| crystal | symmetry | system | functional | remark | result |
|---|---|---|---|---|---|
| rhombohedral Li4CuBr5 | R3m, no. 160 | chlorine atom occupying a bromine lattice site (Cl_Br) (site 3 of 5), 1 in 15 | MACE-MPA-0+D3(BJ) (machine-learned potential) | - | substitution energy E_sub -0.18 eV |
| tetragonal FePdNi2N | P4/mmm, no. 123 | - | DFT-LDA | - | density of electronic states g(E) within roughly 0.4 eV on either side of the Fermi level 1.026 states/eV per atom; spin polarization ratio near the Fermi energy -38.86 %; maximum atom-resolved spin moment 2.675 μ_B |
| monoclinic PbCdI4 | C2/m, no. 12 | free-standing 2D crystal, 2 layers | r²SCAN+D3(BJ) | - | cleavage energy E_cl 0.19 J m⁻² |
| orthorhombic Y2ScInN4 | Pmm2, no. 25 | titanium atom occupying an indium lattice site (Ti_In), 1 in 4 | GGA-PBEsol | doubtful | total magnetization of the cell 0.170 μ_B; maximum atom-resolved spin moment 0.040 μ_B |
| monoclinic In7GaTe4Se4 | Pm, no. 6 | sulfur atom occupying a selenium lattice site (S_Se) (site 2 of 4), 12.5% S | HSE06+D3(BJ) | doubtful: differences from other cells or methods may come from unequal k-meshes, smearings or other settings | theoretical largest energy gap near the Fermi level 0.727 eV; theoretical HOMO-LUMO gap 0.727 eV |
| chalcopyrite CuAlSe2 | - | ruthenium atom occupying an aluminum lattice site (Ru_Al), 1 in 10 | r²SCAN | - | substitution energy E_sub 3.40 eV |
| monoclinic YLuBiSbO8 | C2, no. 5 | - | B1WC | - | theoretical energy gap 2.70 eV |
| orthorhombic AgBiSF2 | Cmcm, no. 63 | phosphorus atom occupying a sulfur lattice site (P_S), 1 in 6 | r²SCAN | - | lattice parameter a 3.852 Å; unit-cell edge length b 13.99 Å; cell parameter along the c axis 7.295 Å; average bond length at the dopant site (2 nearest neighbors) 2.357 Å; relative change in volume per atom -0.306 % |
| Pd2GeO6 | - | neutral oxygen vacancy (V_O) (next to 1 Ge and 2 Pd) in a sheet, 27-atom cell | HSE | - | theoretical largest energy gap near the Fermi level 1.696 eV; theoretical HOMO-LUMO gap 1.696 eV |
| hexagonal SrCu3Si2 | P63/mmc, no. 194 | (10-10) facet, 7.0 Å film | PET-MAD-S 1.6 (machine-learned potential) | - | specific surface energy 1.39 J m⁻² |
| monoclinic Sc6AlN7 | C2/m, no. 12 | - | SevenNet-l3i5+D3(BJ) (machine-learned potential) | without LO-TO splitting | highest-frequency Γ mode without LO–TO splitting 683 cm^-1 |
| orthorhombic Li7AuN2 | Cmmm, no. 65 | neutral nitrogen vacancy (V_N), 40-atom cell, from the pure elements | SevenNet-0 (machine-learned potential) | - | defect formation energy 1.67 eV |